DFT results

formula  space group  method  remark  energy of formation [eV/atom]  experiment
monoclinic Li₂MgSnS₄ (lithium magnesium tin sulfide)  Pc  PBEsol  -  -1.07  -
cubic intermetallic TiMnFeAl  F-43m  r2SCAN  doubtful: it includes the strain energy of another functional's geometry  -0.26  -
orthorhombic Hf₃Co₂PtGe₃ (hafnium cobalt platinum germanide)  Amm2  PBEsol  -  -0.78  -
tetragonal intermetallic Sc₂Pd₂Sn  P4/mbm  SCAN+rVV10  doubtful: it includes the strain energy of another functional's geometry  -1.01  -
orthorhombic intermetallic SrMg₂Pt  Cmcm  PBEsol  -  -0.58  -
pyrochlore-type Sc₂Si₂O₇  -  OFR2  doubtful: it includes the strain energy of another functional's geometry  -3.20  -
tetragonal GaGe₂Bi  I-42d  r2SCAN+SOC  -  0.12  -
trigonal In₂TeSe  P-3m1  r2SCAN+rVV10  doubtful: it includes the strain energy of another functional's geometry  -0.52  -
cubic Cr₂₃C₆ (chromium carbide)  Fm-3m  PBEsol  -  -0.14  formation enthalpy = -0.13 eV/atom (298 K)
Zr2VSe6  R-3  HSE06+D3(BJ)  doubtful: it includes the strain energy of another functional's geometry  -1.25  -
monoclinic Cd₄TeS₂Se  Cm  WC  doubtful: it includes the strain energy of another functional's geometry  -0.52  -
hexagonal intermetallic La₃TiBi₅  P6₃/mcm  PBEsol  -  -0.84  -